Simulation summary

As1 F3 [#40]
functional: HSE06+D3
calculated minimum vertical band gap: 7.125 eV
median optical transition energy: 11.71 eV

B3 Fe2 Ru1 [#155]
functional: HSE06
ΔEf: 0.18 eV/atom

Nb2 Pt3 S8 [#164]
functional: SCAN+rVV10
calculated bandgap: 1.76 eV

F6 Mo1 Sr1 [#225]
functional: WC
total magnetic moment per atom: 0.25 μ_B/atom

Co5 Mn1 Pt4 [#83]
functional: LDA
calculated bandgap: 0.00 eV

Ni1 Pd1 Sn1 [#129]
functional: r2SCAN
ΔEf: -0.29 eV/atom

Al3 Co1 Ni2 Ru2 [#160], under uniaxial strain of +3% in the [1-100] direction, other dimensions fixed
functional: r2SCAN
density of electronic states g(E) within roughly 0.2 eV on either side of the Fermi level: 0.568 states/eV per atom
spin polarization P close to the Fermi level: -53.76 %
highest spin magnetic moment among all atomic sites: 2.200 μ_B
strain energy: 11.39 meV/atom
uniaxial normal stress (compression negative): 9.374 GPa

Mo1 N5 Ti4 [#139]
functional: GFN1-xTB (tight binding)
volume per atom: 9.2 A^3/atom